First-principles data

[RPBE] Co substituting for Al at the coincidence interface of CoAl(110) with Si-terminated 3C-SiC(111), one antisite atom per 0.90 nm², matched at 8:11 surface cells, rotated by 12.4°, SiC strained by 3.1% and -3.3% (remark: the same calculation in r2SCAN missed its lab check; an idealized interface, with no sites tried inside the SiC; the host has moments that may be an artifact; the interface was relaxed in a higher electronic state): Rice–Wang change in the work of separation per antisite atom on the CoAl fracture surface (negative if embrittling) = 0.25 eV
[harmonic transition-state theory on rev-vdW-DF2] H loss from SiH3CH3* to give SiH2CH3* and H* on the Si-terminated (210) facet of TiSi (axis convention b < c < a) (remark: this method missed its lab check on barriers): decadic logarithm of the forward rate coefficient in s⁻¹ at 200 °C = 11.1, decadic logarithm of the forward rate coefficient in s⁻¹ at 300 °C = 11.5, decadic logarithm of the forward rate coefficient in s⁻¹ at 400 °C = 11.8, 300 °C reverse rate constant per site at unit coverages, log10(k/s⁻¹) = 10.0, log10 of the reactive sticking coefficient at 300 °C = 0.0
[r2SCAN (VASP)] cubic AlP (F-43m), substitutional B on the Al site at the (111) intrinsic stacking fault, q = 0: QTAIM charge of B in the site adjacent to the fault plane = 0.5 e, closest boron–phosphorus contact at the position nearest the plane of the fault = 2.076 Å, B off-site displacement (site nearest the fault plane) = 0.00 Å, Q_Bader(B), far from the fault = 0.5 e, shortest nearest-neighbour distance d(B–P) at a site remote from the fault = 2.074 Å, off-site shift Δr(B) at a site remote from the fault = 0.00 Å
[PBE0-D3(BJ)//ωB97X-D3(BJ)] gaseous Ru(tBu-dad)⁻, doublet, anion of: (1,4-di-tert-butyl-1,4-diazabutadiene)ruthenium: electronic spin-state splitting E_quartet − E_doublet = 0.18 eV
[HSE06] cubic GaP, Co_Ga center, minimum-energy configuration at every charge state (remark: not checked against measurements): formation energy relative to the unstrained crystal at -1.5% hydrostatic volume strain, defect charge 0 = -27 meV, formation energy relative to the unstrained crystal at +1.5% hydrostatic volume strain, defect charge 0 = 23 meV, formation energy relative to the unstrained crystal at -2% biaxial strain in the (001) plane, most stable orientation, defect charge 0 = -127 meV, formation energy relative to the unstrained crystal at +2% biaxial strain in the (001) plane, most stable orientation, defect charge 0 = -71 meV, strain-induced shift in formation energy for the lowest-energy defect orientation, uniaxial stress along [110], -1% strain, q = 0 = -62 meV, strain-induced shift in formation energy for the lowest-energy defect orientation, uniaxial stress along [110], +1% strain, q = 0 = -14 meV
[r2SCAN with semicore states] amorphous In-Ga-Zn oxide (In:Ga:Zn = 1:3:6), Zn atom (bonded to 4 O at 1.91 to 2.02 Å) (the higher in coupling of 2 such), defect-free, quenched sample 1 (remark: such values missed their lab check; a learned potential made the glass; the sign means little, as η is near 1): ⁶⁷Zn quadrupolar coupling constant C_Q = 16.3 MHz
[dielectric-dependent range-separated hybrid r2SCAN] Ir_Mo point defect in suspended monolayer 2H-MoSe2: stable defect charge q (EF = midgap) = 0.00 e, upper limit of the stable charge-state range = 2 e, most negative stable charge state = -1 e
[HSE06-D3(BJ)//r2SCAN+rVV10] Si0.5Ge0.5(001)-(2×1) with H background coverage around the reaction site, fully strained to Si (−2.0%), reaction Cl* + H* → HCl(g) (recombinative desorption) at neighbouring atoms of two dimers in one row (Ge-Cl and Ge-H), A = 2.36 nm² per surface cell (remark: not checked against measurements; a state with two lone dangling bonds may have a lower, spin-polarized form; one random arrangement of the alloy): reaction energy ΔEr to the isolated products = 2.48 eV, reaction energy with products still adsorbed = 2.19 eV, ΔE_des of the gaseous product = 0.29 eV
[ωB97M-V//ωB97X-D3(BJ)] gas-phase dissociation BH2(iPr)⁺ → BH(iPr)⁺ (rearranged) + H (remark: not checked against measurements): reaction energy for dissociation at 0 K = 1.45 eV
[binary-encounter-Bethe (BEB) theory on Hartree-Fock orbitals with an ωB97M-V threshold] gaseous SiH(OSiH3), name: hydrido(siloxo)silicon (remark: not checked against measurements): electron-impact total ionization cross section (TICS) at 10 eV = 0.254 Å², electron-impact total ionization cross section (TICS) at 12 eV = 0.754 Å², electron-impact total ionization cross section (TICS) at 15 eV = 1.76 Å², electron-impact total ionization cross section (TICS) at 20 eV = 3.83 Å², electron-impact total ionization cross section (TICS) at 30 eV = 6.73 Å², electron-impact total ionization cross section (TICS) at 50 eV = 8.74 Å²
[harmonic transition-state theory on rev-vdW-DF2] elementary step AlH(CH3)Cl* → AlH(CH3)* + Cl* at the Al/Ir-terminated (110) surface of IrAl (remark: this method missed its lab check on barriers): log10 of the reactive sticking coefficient at 300 °C = 0.0
[collision-limit rate theory on CCSD(T)//ωB97X-D3(BJ)] gas-phase ligand exchange between MoO2Br2 and Al(CH3)2Cl to form MoO2BrCl and Al(CH3)2Br (remark: not checked against measurements; no saddle was found, and the real rate may be far lower): log10 of an upper limit on the rate constant (cm³ molecule⁻¹ s⁻¹) at 100 °C in the high-pressure limit = -10.5, log10 of an upper limit on the rate constant (cm³ molecule⁻¹ s⁻¹) at 200 °C in the high-pressure limit = -10.2, log10 of an upper limit on the rate constant (cm³ molecule⁻¹ s⁻¹) at 300 °C in the high-pressure limit = -10.1, log10 of an upper limit on the rate constant (cm³ molecule⁻¹ s⁻¹) at 400 °C in the high-pressure limit = -9.9